DFT results

According to r2SCAN molecular dynamics, a primary N recoil in AlN (No. 186) (B4 (wurtzite) structure, knock-on atom with 4 bonds to Al, 192-atom box at 0 K, knock-on direction [-1 0.57 0.43 0.55], 33° from aiming at a first neighbour, Al atom at forward distance 1.6 Å and lateral offset 1.0 Å, one simulation with 20.6 eV initial kinetic energy) has a ΔE_pot at 26.38 fs (relative to the pristine crystal) of 15.64 eV, a ΔE_pot at 39.42 fs (relative to the pristine crystal) of 16.29 eV, a ΔE_pot at 60.47 fs (relative to the pristine crystal) of 17.48 eV, a ΔE_pot at 88.54 fs (relative to the pristine crystal) of 14.65 eV, a ΔE_pot at 130.65 fs (relative to the pristine crystal) of 14.16 eV and a ΔE_pot at 197.31 fs (relative to the pristine crystal) of 13.97 eV. According to RPBE on r2SCAN geometries, a primary N recoil in Si3N4 (beta-Si3N4 lattice, 182 atoms, 0 K, site with 3 Si nearest neighbours and on no triad axis, [-0.17 0.03 0.14 1] knock-on at 56° to an outgoing bond vector, extrapolating to pass 1.4 Å from a Si site after 1.0 Å, single run at recoil energy 20.6 eV) (remark: not checked against measurements) has a trajectory's peak potential energy above that of the defect-free crystal of 15.26 eV. According to r2SCAN molecular dynamics, a primary Si recoil in SiGe (No. 216) (E_PKA = 20.6 eV, one run, T = 0 K, 144 atoms, CN = 4 (Ge), initial velocity ≈3° off [110] and 38° off the PKA→bonded neighbor vector, impact parameter b = 0.2 Å to Si 3.9 Å ahead) has a ΔE_pot at 36.79 fs (relative to the pristine crystal) of 9.30 eV, a ΔE_pot at 55.46 fs (relative to the pristine crystal) of 10.27 eV, a ΔE_pot at 82.93 fs (relative to the pristine crystal) of 12.90 eV, a ΔE_pot at 124.53 fs (relative to the pristine crystal) of 15.80 eV, a ΔE_pot at 187.96 fs (relative to the pristine crystal) of 14.85 eV and a ΔE_pot at 275.71 fs (relative to the pristine crystal) of 11.95 eV. At the RPBE on r2SCAN geometries level, a recoiling Si atom in SiO2 (α-quartz structure, bonded to 4 O, 180-atom cell at 0 K, kicked along [-0.76 1 -0.24 0.7], 9° from pointing at a bonded neighbour, on a line that passes 0.2 Å from the O atom 1.6 Å ahead, one trajectory after a recoil of 29.7 eV) (remark: not checked against measurements) shows a trajectory's peak potential energy above that of the defect-free crystal of 20.22 eV. At the r2SCAN molecular dynamics level, a primary Mg recoil in MgO (No. 225) (one simulation of a primary knock-on atom with 6 bonds to oxygen, 0 K cell of 184 atoms, launched with 56.3 eV roughly 3° off [211] and 37° from head-on toward a bonded neighbor, launch line passing 1.1 Å from the oxygen atom 3.5 Å ahead) shows a ΔE_pot at 33.93 fs (relative to the pristine crystal) of 33.15 eV, a ΔE_pot at 51.24 fs (relative to the pristine crystal) of 38.66 eV, a ΔE_pot at 76.84 fs (relative to the pristine crystal) of 39.36 eV, a ΔE_pot at 116.6 fs (relative to the pristine crystal) of 34.75 eV, a ΔE_pot at 171.35 fs (relative to the pristine crystal) of 32.75 eV and a ΔE_pot at 257.59 fs (relative to the pristine crystal) of 23.87 eV. At the PBEsol on r2SCAN geometries level, a recoiling S atom in WS2 (2H polytype, bonded to 3 W, 150-atom cell at 0 K, at r2SCAN+rVV10's lattice, kicked about 3° off the line of one of its bonds, towards that neighbour, 3° from pointing at a bonded neighbour, 47° from the c axis, on a line that passes 0.1 Å from the W atom 2.4 Å ahead, one trajectory after a recoil of 17.2 eV) (remark: not checked against measurements) shows a trajectory's peak potential energy above that of the defect-free crystal of 14.76 eV. At the PBEsol on r2SCAN geometries level, a primary Si recoil in Si (No. 227) (one simulation of a primary knock-on atom with 4 bonds to silicon, 0 K cell of 144 atoms, launched with 17.2 eV roughly 3° off [210] and 38° from head-on toward a bonded neighbor, launch line passing 1.4 Å from the silicon atom 3.6 Å ahead) (remark: not checked against measurements) shows a trajectory's peak potential energy above that of the defect-free crystal of 12.47 eV. At the r2SCAN molecular dynamics level, a primary C recoil in C (No. 227) (PKA coordinated by 4 C, 184-atom supercell, 0 K, recoil direction [-1 -0.52 -0.09], 43° from the direction to a bonded neighbor, impact parameter 0.8 Å with the C atom 2.4 Å ahead, single trajectory, PKA energy 39.1 eV) shows a ΔE_pot at 271.33 fs (relative to the pristine crystal) of 17.65 eV. At the DFT-r2SCAN level, a primary Al recoil in Al2O3 (corundum-type, 6-fold O coordination, 190-atom cell, T = 0 K, single 39.1 eV recoil event, launched ~3° off one of its bond axes toward the bonded atom, 3° from the vector to a bonded neighbor and 115° from [0001], aimed to pass 0.1 Å from the O atom 1.9 Å ahead) (remark: not checked against measurements) shows a trajectory's peak potential energy above that of the defect-free crystal of 28.08 eV. At the r2SCAN molecular dynamics level, a primary Ge recoil in Ge (No. 227) (PKA coordinated by 4 Ge, 144-atom supercell, 0 K, recoil direction [-1 -0.32 -0.49], 54° from the direction to a bonded neighbor, impact parameter 0.6 Å with the Ge atom 4.7 Å ahead, single trajectory, PKA energy 14.3 eV) shows a ΔE_pot at 6.68 fs (relative to the pristine crystal) of 0.80 eV, a ΔE_pot at 8.56 fs (relative to the pristine crystal) of 1.21 eV, a ΔE_pot at 12.41 fs (relative to the pristine crystal) of 2.13 eV, a ΔE_pot at 18.49 fs (relative to the pristine crystal) of 3.32 eV, a ΔE_pot at 27.13 fs (relative to the pristine crystal) of 4.15 eV and a ΔE_pot at 41.17 fs (relative to the pristine crystal) of 5.92 eV. At the r2SCAN molecular dynamics level, a primary O recoil in Si2N2O (sinoite lattice with c < b < a, 2-fold Si-coordinated site, cell size 200 atoms, temperature 0 K, [0.31 -1 -0.4] knock-on, 80° off the vector to a bonded neighbour, N atom 4.1 Å ahead with a lateral offset of 0.8 Å, one simulation with 13.1 eV transferred to the struck atom) shows a ΔE_pot at 27.98 fs (relative to the pristine crystal) of 10.41 eV, a ΔE_pot at 42.63 fs (relative to the pristine crystal) of 11.20 eV, a ΔE_pot at 63.68 fs (relative to the pristine crystal) of 10.62 eV, a ΔE_pot at 95.26 fs (relative to the pristine crystal) of 9.64 eV, a ΔE_pot at 140.87 fs (relative to the pristine crystal) of 10.19 eV and a ΔE_pot at 211.05 fs (relative to the pristine crystal) of 9.49 eV. At the r2SCAN molecular dynamics level, a primary O recoil in HfO2 (monoclinic baddeleyite, a < b < c, β = 99°, PKA coordinated by 4 Hf, 192-atom supercell at 0 K, recoil direction about 3° from [010] and 48° from the direction to a bonded neighbor, impact parameter 0.4 Å to the O atom 2.7 Å ahead, single trajectory at a PKA energy of 24.8 eV) (remark: may be off, as a trajectory didn't conserve energy well) shows a ΔE_pot at 2.6 fs (relative to the pristine crystal) of 1.44 eV, a ΔE_pot at 3.91 fs (relative to the pristine crystal) of 3.17 eV, a ΔE_pot at 5.92 fs (relative to the pristine crystal) of 6.76 eV, a ΔE_pot at 8.84 fs (relative to the pristine crystal) of 11.46 eV, a ΔE_pot at 12.27 fs (relative to the pristine crystal) of 13.23 eV and a ΔE_pot at 18.71 fs (relative to the pristine crystal) of 14.87 eV. At the r2SCAN molecular dynamics level, a recoiling Si atom in SiC (P63mc) (4H polytype, on one of the polytype's inequivalent sites, bonded to 4 C, 192-atom cell at 0 K, kicked about 3° off the line of one of its bonds, towards that neighbour, 3° from pointing at a bonded neighbour, 109° from the c axis, on a line that passes 0.1 Å from the C atom 1.9 Å ahead, one trajectory after a recoil of 22.6 eV) shows a ΔE_pot at 413.35 fs (relative to the pristine crystal) of 9.77 eV.